formula; symmetry; case; functional; remark; result
Σ65 (810)[001] symmetric tilt grain boundary in fcc Cu; -; -; r2SCAN; "a lower structure may exist; may depend on the cell's size"; largest cavity radius, center to nearest nucleus 2.05 angstrom
interstitial F at the coincidence interface of Pnma NiSi(010) with two sheets of graphene; -; one solute atom per 1.13 nm², matched at 4:21 surface cells, rotated by 12.6°, graphene strained by 2.4% and 1%; rev-vdW-DF2; "the same calculation in r2SCAN missed its lab check; an idealized interface, with no sites tried inside the graphene"; free-surface minus interface segregation energy per solute atom (Rice-Wang, negative = embrittling), with the solute on the NiSi fracture surface -0.26 eV
triclinic ordered Hf0.5Zr0.5O2; P-1; Cr substitutional on Hf (Cr_{Hf}), ordered alloy; r2SCAN with HSE06 band edges; "a further charge may be stable; this method missed its lab check"; "q_max (stable charge states) 2 e; lowest value of q among the stable charge states -2 e"
gas-phase reaction ZrCl3(NSi2H6)⁻ → ZrCl3 + NSi2H6⁻; -; -; ωB97M-V//ωB97X-D3(BJ); not checked against measurements; dissociation energy D_0 3.07 eV
anatase TiO2; I41/amd; missing O atom (V_{O}), charge +2, atom: Ti with 5 O at 1.80 to 1.93 Å, 1.8 Å from the defect; r2SCAN; -; "ground-state Bader charge of Ti 2.28 e; Δq_Bader(Ti) relative to the pristine bulk -0.05 e"
Si–O cleavage reaction Si(CH3)(OH)2–OSiH3 + F⁻ + NH4⁺ in water (cluster model of low-k OSG); -; associative mechanism, 3 additional explicit waters, preformed etchant complex at 1 mol/L; r2SCAN-D4/SMD//B3LYP-D4; this method missed its lab check; "largest free energy barrier at 25 °C measured from the reactants or any preceding minimum 58.7 kJ/mol; log₁₀(k_TST/s⁻¹) per bond (25 °C, [preassociated etchant] = 1 M) 2.5"
bare m-HfO2(-111) surface; -; C atom (bonded to 2 O, and to O and Hf of the surface) of intact adsorbed CO2, coverage = 0.76/nm2; r2SCAN ΔSCF on r2SCAN+rVV10 geometries; "its lab check passed, but had no case like this; less sure, as electrons probably drifted into a level that the hole pulls down"; E_B(C 1s) (adsorbate-free surface E_vac = 0, calibrated to one experimental line) 294.81 eV
monoclinic HfO2(001)/amorphous SiO2 stack; -; "Hf atom (bonded to 6 O at 2.02 to 2.22 Å; 2.4 Å from the defect's centre; 1.5 Å into the monoclinic HfO2 from the interface) at an O vacancy (charge -1; spin moment 1 μB; 0.2 Å into the monoclinic HfO2 from the interface) in a stack"; HSE06 ΔSCF; "atoms' shifts narrowly missed their lab check; one small model of the interface; the mean of any spin-split line; the frozen core made Hf's shifts 21% too large in test molecules"; Hf 4f chemical shift relative to the same atom in the absence of the defect -1.54 eV